Calculated properties

rock-salt GeTe [Fm-3m], (100) surface, 12.0 Å film; DFT-PBE; ionization energy 4.1 eV